Formula; Case; Method; Remark; Free energy of activation ΔG_act (25 °C, max. rise from reactants or any prior minimum) [kJ mol⁻¹]; log10(k_Eyring/s⁻¹) per bond at 25 °C with 1 mol/L etchant; log10 of the dilute-limit bimolecular TST rate constant per bond in M⁻¹ s⁻¹ at 25 °C
the aqueous oxidation of the Si-H bond of SiH2(SiH3)-H (a cluster model of silicon) by peracetic acid; 3 further explicit waters, etchant at 1 mol/L, multistep oxidation; ωB97M-V/SMD//B3LYP-D4; this method missed its lab check; 143.2; -12.3; -12.3